Within DFT (r2SCAN), CeP5 (P21/m) (remark: the magnetic order is undecided) is found to have a maximum atomic magnetic moment μ_max of 0.95 μ_B, a μ_0M_s of 0.09 T and an energy advantage of parallel spin alignment over the best alternative arrangement of -4 meV per magnetic atom. Within DFT (r2SCAN), ThFeAsN (P4/nmm) is found to have a maximum atomic magnetic moment μ_max of 2.89 μ_B, a μ_0M_s of 0.00 T and an energy advantage of parallel spin alignment over the best alternative arrangement of -326 meV per magnetic atom. Within DFT (r2SCAN), La6IrCu (Amm2) is found to have a maximum atomic magnetic moment μ_max of 0.15 μ_B, a μ_0M_s of 0.06 T and an energy advantage of parallel spin alignment over the best alternative arrangement of 14 meV per magnetic atom. Within r2SCAN+rVV10, Li4MnZr2I12 (P-31m) is found to have a maximum atomic magnetic moment μ_max of 4.38 μ_B, a μ_0M_s of 0.00 T and an energy advantage of parallel spin alignment over the best alternative arrangement of -2 meV per magnetic atom. Within DFT (r2SCAN), La2YbPb (P4/mmm) (remark: the magnetic order is undecided) is found to have a maximum atomic magnetic moment μ_max of 0.12 μ_B, a μ_0M_s of 0.04 T, a Fermi-level spin polarization magnitude of 3 % and an energy advantage of parallel spin alignment over the best alternative arrangement of 1 meV per magnetic atom. antiperovskite Fe3CuN was studied in DFT (r2SCAN), where its maximum atomic magnetic moment μ_max equals 2.51 μ_B, its μ_0M_s equals 1.72 T, its Fermi-level spin polarization magnitude equals 74 % and its energy advantage of parallel spin alignment over the best alternative arrangement equals 21.4 meV per magnetic atom. In the lab, Fe3CuN (antiperovskite, Pm-3m) shows a saturation magnetisation of 0.504 T (300 K, 80 nm thick polycrystalline film; value depends on thickness). TlCrSe2 (P-3m1) was studied in DFT (r2SCAN) (remark: the magnetic order is undecided), where its maximum atomic magnetic moment μ_max equals 2.98 μ_B, its μ_0M_s equals 0.00 T and its energy advantage of parallel spin alignment over the best alternative arrangement equals -2 meV per magnetic atom. chromium(III) arsenate (Cmmm) was studied in DFT (r2SCAN), where its maximum atomic magnetic moment μ_max equals 2.32 μ_B, its μ_0M_s equals 0.00 T and its energy advantage of parallel spin alignment over the best alternative arrangement equals -61 meV per magnetic atom. CsZr3RuSb3 (P63/m) was studied in r2SCAN+rVV10 (remark: the magnetic order is undecided), where its maximum atomic magnetic moment μ_max equals 0.13 μ_B, its μ_0M_s equals 0.03 T, its Fermi-level spin polarization magnitude equals 34 % and its energy advantage of parallel spin alignment over the best alternative arrangement equals 0.0 meV per magnetic atom. La12Sn4C3 (Im-3m) was studied in DFT (r2SCAN), where its maximum atomic magnetic moment μ_max equals 0.04 μ_B, its μ_0M_s equals 0.03 T and its Fermi-level spin polarization magnitude equals 2 %. VPtSi (Pnma) was studied in DFT (r2SCAN), where its maximum atomic magnetic moment μ_max equals 1.94 μ_B, its μ_0M_s equals 0.00 T and its energy advantage of parallel spin alignment over the best alternative arrangement equals -196 meV per magnetic atom. Within r2SCAN+rVV10, MgRhAl (P4/nmm) (remark: the magnetic order is undecided) is found to have a maximum atomic magnetic moment μ_max of 0.20 μ_B, a μ_0M_s of 0.06 T, a Fermi-level spin polarization magnitude of 2 % and an energy advantage of parallel spin alignment over the best alternative arrangement of 1.5 meV per magnetic atom.